Calculated properties

FeCsF6 (space group No. 166) (on the lattice of CsOsF6) was studied in HSE06, where its calculated band gap equals 4.13 eV.
TiMnO3-I was studied in HSE06, where its calculated band gap equals 3.70 eV.
PbZnCdO4 (space group No. 74) was studied in HSE06, where its calculated band gap equals 1.21 eV.
Within GW (G0W0@r2SCAN), cubic AlN (space group No. 216) is found to have a calculated band gap of 5.10 eV. In the lab, it shows a band gap of 5.34 eV (zinc blende, indirect).
V4SnO2Se (space group P-6m2) was studied in HSE06, where its calculated band gap equals 0.00 eV.
Within GLLB-SC, Zn2Cd2SeTe3 (space group Amm2) is found to have a calculated band gap of 1.02 eV.
CuAgZnSiTe4 (space group I-4) was studied in HSE06, where its calculated band gap equals 1.00 eV.
Al2In2N3P (space group No. 8) (+1.5% uniaxial strain along [001]) was studied in HSE03, where its calculated band gap equals 0.30 eV.
ZrGeSb (space group No. 129) was studied in HSE06, where its calculated band gap equals 0.00 eV.
S (space group No. 20) (-1.5% biaxial strain in the (001) plane) was studied in HSE06+D3, where its calculated band gap equals 2.85 eV. In experiments on unstrained S (orthorhombic, Fddd), the band gap is 2.6 eV.
Within HSE06, Ag2GaBSeS3 (space group P1) is found to have a calculated band gap of 2.55 eV.
Within r2SCAN, Bi2Cd2NaK (space group No. 99) (on the lattice of KNaMg2Bi2) is found to have a calculated band gap of 0.00 eV.
TiCuAl (space group P4/nmm) (on the lattice of VCuAl) was studied in r2SCAN+SOC, where its calculated band gap equals 0.00 eV.
Heusler AlNi2Ta was studied in r2SCAN+rVV10, where its calculated band gap equals 0.00 eV. Experimentally, it has a band gap of 0 eV (Heusler, a metal, no gap).
Al3P2As (space group No. 156) (at 3 GPa) was studied in MGGAC, where its calculated band gap equals 2.10 eV.
Within HSE12s, Pd6In3Tl2Ga (space group Cmmm) is found to have a calculated band gap of 0.00 eV.
Within LDA, La2NiP2 (space group I4/mmm) is found to have a calculated band gap of 0.00 eV.
Sn2Ge3S2Se3 (space group No. 160) (at 2 GPa) was studied in HSE06, where its calculated band gap equals 0.21 eV.
Within HISS, NiB2 (space group No. 59) is found to have a calculated band gap of 0.00 eV.
Al2GaP2As (space group No. 156) was studied in LDA, where its calculated band gap equals 1.37 eV.
ZnAsS3 (space group No. 12) was studied in HSE06+D3, where its calculated band gap equals 2.77 eV.
Within HISS, AuAgS2 (space group No. 12) is found to have a calculated band gap of 1.53 eV.
NbPt2Se3Te3 (space group P3m1) was studied in HSE06+D3(BJ), where its calculated band gap equals 0.00 eV.
Within HSE06, CdScGaSe2Te2 (space group C2) is found to have a calculated band gap of 2.32 eV.